{"compound": "α-cristobalite SiO₂(101) at a hydroxyl coverage of 4.9 nm⁻² (one OH per silanol Si)", "system": "reaction OH* + NH3 → NH2* + H2O (surface group's replacement), 1.63 nm² cell", "method": "r2SCAN+rVV10", "TS bond length of the new H-O bond [Å]": 1.50, "TS bond length of the new Si-N bond [Å]": 1.83, "saddle-point distance R(N···H) of the bond broken in the reaction [Å]": 1.09, "saddle-point distance R(Si···O) of the bond broken in the reaction [Å]": 2.44, "imaginary wavenumber of the transition state (lower limit) [1/cm]": 264}
{"compound": "orthorhombic HfO₂", "space_group": "Pca2₁", "system": "Si_{Hf}–V_{O}, charge +1, at a 4-fold site of O, C1 symmetry", "method": "HSE06 at r2SCAN's lattice", "average distance between the defect Si atom and 3 neighboring O atoms [Å]": 1.759}